formula  space group  system  method  remark  result
rock salt AlN with Mg on 12.5% of the cation sites and Zr on 12.5% of the cation sites  -  stress-free, one quasi-random Al36Mg6Zr6N48 cell  r2SCAN+rVV10  this method missed its lab check  total energy difference with respect to the wurtzite phase 171.9 meV per formula unit
aqueous [Fe(C2H3N)(H2O)5]³⁺  -  octahedral, sextet, ligand bound by 1 N; ligand, in any protonation state: acetonitrile  B3LYP-D4/C-PCM with 12 explicit outer waters  a structure keeps a stray imaginary mode  ⟨r(Fe–N_lig)⟩ 2.115 angstrom; mean Fe–O(water) bond distance 2.035 angstrom; number of hydrogen bonds donated to outer-sphere water molecules 10; number of hydrogen bonds donated to the solute by outer-shell water molecules 2
NO adsorbed on bare TiN(100)  -  coverage 0.86 per nm², intact  r2SCAN+rVV10  -  deformation energy of the substrate 1.68 eV; molecular deformation energy on adsorption 1.06 eV; ΔE_int of the deformed adsorbate and slab -4.86 eV; adsorption energy contribution from nonlocal vdW correlation -0.14 eV; change in zero-point energy upon adsorption 0.05 eV; highest harmonic ν̃ of the adsorbate 1066 cm-1
LaSi₂  I4₁/amd  nitrogen interstitial defect (Nᵢ)  RPBE  not checked against measurements  defect formation energy relative to the lowest-energy N site at the La-rich limit where a native defect becomes spontaneous 0.21 eV; defect formation energy relative to the lowest-energy N site at the Si-rich limit where a native defect becomes spontaneous 0.13 eV; defect formation energy relative to the lowest-energy N site, with chemical potentials halfway between their extremes 0.00 eV
aqueous half-reaction [Mn(OH)(H2O)5]²⁺ + H⁺ + e⁻ ⇌ [Mn(H2O)6]²⁺  -  -  LC-ωPBE-D3(BJ)/SMD//B3LYP-D4 with no outer waters  the same calculation in ωB97M-V/SMD missed its lab check; the method's mean absolute error on like measurements is 0.44 V  standard half-cell reduction potential versus SHE 1.76 V
WC  P-6m2  Si migration by the vacancy mechanism, on W's site, paired with a vacancy of W, rich limits set by the pure elements or spontaneous vacancies, ignoring other compounds  r²SCAN  this method missed its lab check; diffusion in real samples may be far faster  diffusion activation energy at the equilibrium vacancy concentration under W-rich conditions 9.00 eV; diffusion activation energy at the equilibrium vacancy concentration under C-rich conditions 8.54 eV
amorphous InGaZnO_x (In/Ga/Zn molar ratio 3/1/1)  -  O atom (bonded to 2 In and 1 Ga at 1.78 to 2.12 Å), pristine, quenched model 4  HSE06 on r2SCAN geometries  such values missed their lab check; a learned potential made the glass  C_Q(¹⁷O) 5.67 MHz
4-atom palladium nucleus on the clean AlN(101̄0) surface  -  energetically preferred flat adsorption geometry  r2SCAN+rVV10  -  shortest intracluster Pd–Pd distance 2.58 angstrom; nearest-neighbour distance to surface N 2.02 angstrom; Σq_Bader over the cluster atoms -1.02 e; net spin magnetization of the cluster by Hirshfeld partitioning 1.6 μ_B; adhesion energy relative to the free cluster frozen in its supported geometry (positive = bound) 8.90 eV
NHN adsorbate on the mixed molybdenum/nitrogen termination of beta-Mo₂N(001)  -  -  RPBE//rev-vdW-DF2  the same calculation in rev-vdW-DF2 missed its lab check  reaction energy of formation from gaseous NH₃ and gaseous H₂ 0.97 eV
amorphous In-Ga-Zn oxide (In:Ga:Zn = 1:3:2)  -  In atom (bonded to 5 O; 4.00 Å from the defect) at an O vacancy (charge +2; the missing O was bonded to 3 Ga; nearest metals Ga at 1.9 Å, Ga at 1.9 Å, Ga at 2.4 Å, Zn at 2.7 Å and Zn at 3.1 Å)  HSE06 on r2SCAN geometries  such values missed their lab check, which had only other elements; a learned potential made the glass; the sign means little, as η is near 1  ¹¹⁵In NQCC (C_Q) -159 MHz
SiH₃(NiPr₂) over Ru(0001) partly covered by a (2×2) O adlayer of one-quarter monolayer in hcp threefold hollows  -  coverage 0.99 per nm², reacted: split into SiC6H14N (on O and Ru) and 3 × H (on Ru), 3 Si-H bonds opened  r2SCAN+rVV10  not checked against measurements; other products may be lower  reactive adsorption energy E_ads vs. gas-phase adsorbate (more negative = stronger binding) -3.73 eV
NiAl  Pm3̄m  (3 1̄ 1) free surface, unreconstructed, vicinal to Al-ended (100), third lowest-energy edge termination in PBEsol at midway chemical potentials, whose least coordinated atom is Al with 4 neighbours, with 1 more Al atom per period than the crystal and its terraces would have  PBEsol  not checked against measurements  γ_surf (chemical potentials midway between the pure elements' limits) 2.76 J/m²
single V atom on freestanding 1H-WSe₂ monolayer with an Se divacancy formed by removing the top and bottom Se atoms of one column  -  -  RPBE on r2SCAN+rVV10 geometries  the same calculation in r2SCAN+rVV10 missed its lab check  E_ads at the most favorable site, referenced to the isolated atom, positive for binding 3.06 eV; transition-state energy for penetration relative to the free atom -1.09 eV; relative energy of the deepest site (zero: adatom on pristine sheet) -1.90 eV; energy of the penetration transition state referenced to the adatom on the pristine sheet 0.07 eV
Bi substituting for Al at the Σ7 (321)[-111] symmetric tilt grain boundary in fcc Al  -  GB coverage: 1 Bi/(0.30 nm²), loading: tension along the GB normal, T: 0 K, lateral lattice: fixed, bicrystal: 52 sites, min. width: 4.9 Å, GB spacing: 14 Å  r²SCAN  not checked against measurements; a rearranged structure's, as it gave way in part first, so it may depend much on the loading steps; usually a few % past an instability  ideal tensile strength σ_max (peak normal stress) 5.9 GPa
first intermediate in the aqueous cleavage of the Si-O bond of SiF3-OSi(NH2)3 (a cluster model of silicon oxynitride) by F⁻  -  3 further explicit waters, etchant at 1 mol/L, associative path; at this point: adduct  ωB97M-V/SMD//B3LYP-D4  -  Si–O(leaving group) Wiberg bond index 0.71; partial charge on the central Si from IAO population analysis 2.04 e; leaving O atom charge (IAO) -1.02 e
gaseous RhI3  -  name: rhodium triiodide  binary-encounter-Bethe (BEB) theory on Hartree-Fock orbitals with an ωB97M-V threshold  not checked against measurements; Hartree-Fock's electronic state may differ from DFT's; a ground state's spin is unsure  σ_ion (total, electron impact, 10 eV) 0.358 Å²; σ_ion (total, electron impact, 12 eV) 2.24 Å²; σ_ion (total, electron impact, 15 eV) 5.75 Å²; σ_ion (total, electron impact, 20 eV) 10.7 Å²; σ_ion (total, electron impact, 30 eV) 16.2 Å²; σ_ion (total, electron impact, 50 eV) 19.7 Å²